{"formula": "O vacancy near the interface of SiO2 on Si0.75Ge0.25(001) strained to Si", "case": "5.7 Å into the amorphous SiO2 from interface 1, total charge 0, reaction: Si-Si + HCl → Si-Cl + H-Si", "xc": "r2SCAN + transition-state theory with a kT/h prefactor", "remark": "one path at one site in one model; an end point may not be fully relaxed; may include a change elsewhere in the stack; more than one step, with one saddle converged; not checked against measurements", "log10(k_rev/s⁻¹) with zero-point energy correction at 125 °C": -19.5, "log10(k_rev/s⁻¹) with zero-point energy correction at 400 °C": -6.1}
{"formula": "•Si≡Si3 defect near the HfSiO4/Si(001) interface", "case": "0.6 Å into the Si from interface 1, the upper (001) face of Si against HfSiO4, total charge +1, reaction: Si-H → bare Si + H in a nearby bond", "xc": "HSE06 + transition-state theory with a kT/h prefactor", "remark": "one path at one site in one model; this method missed its lab check", "log10(k_rev/s⁻¹) with zero-point energy correction at 125 °C": 1.9, "log10(k_rev/s⁻¹) with zero-point energy correction at 400 °C": 6.7}
{"formula": "SiO2 on Si0.5Ge0.5(001) strained to the silicon lattice", "case": "Si dangling bond (backed by two Si and one Ge, a centre of the Pb family) near the interface, 0.9 Å into the Si0.5Ge0.5 from interface 1, total charge 0, reaction: Si• + NH3 → Si-NH2 + H", "xc": "r2SCAN + transition-state theory with a kT/h prefactor", "remark": "one path at one site in one model; the bonds that change differ from those named; the released atom ends up bonded, not free; may include a change elsewhere in the stack; the products have a lower arrangement; not checked against measurements", "log10(k_rev/s⁻¹) with zero-point energy correction at 125 °C": 6.7, "log10(k_rev/s⁻¹) with zero-point energy correction at 400 °C": 9.5}
{"formula": "a Si dangling bond (backed by three O) near the interface of SiO2 on Si(110)", "case": "4.3 Å into the amorphous SiO2 from interface 2, total charge 0, reaction: Si-H + HF → Si-F + H2", "xc": "r2SCAN+rVV10 + transition-state theory with a kT/h prefactor", "remark": "one path at one site in one model; not checked against measurements", "log10(k_rev/s⁻¹) with zero-point energy correction at 125 °C": -20.1, "log10(k_rev/s⁻¹) with zero-point energy correction at 400 °C": -6.4}
{"formula": "a Si dangling bond (backed by three O) near the interface of SiO2 on the polar faces of 4H-SiC", "case": "4.6 Å into the amorphous SiO2 from interface 1, the Si face, (0001), of 4H-SiC against SiO2, total charge +1, reaction: Si-H → bare Si + H on a nearby anion", "xc": "r2SCAN + transition-state theory with a kT/h prefactor", "remark": "one path at one site in one model; the products have a lower arrangement; the same calculation in HSE06 missed its lab check", "log10(k_rev/s⁻¹) with zero-point energy correction at 125 °C": 8.6, "log10(k_rev/s⁻¹) with zero-point energy correction at 400 °C": 10.6}
{"formula": "O vacancy in the interfacial region between HfO2 and the Ga-terminated GaAs(001) substrate", "case": "0.1 Å into the GaAs from interface 1, the upper cation-terminated (001) face of GaAs against HfO2, total charge 0, reaction: the O vacancy + H2 → 2 H on its cations", "xc": "RPBE + transition-state theory with a kT/h prefactor", "remark": "one path at one site in one model; the products have a lower arrangement; not checked against measurements", "log10(k_rev/s⁻¹) with zero-point energy correction at 125 °C": 1.3, "log10(k_rev/s⁻¹) with zero-point energy correction at 400 °C": 6.3}